Computed values

Task: estimate the r²SCAN result for the Ti3InN (010) surface (Cmcm).
Answer: specific surface energy 1.85 J m⁻²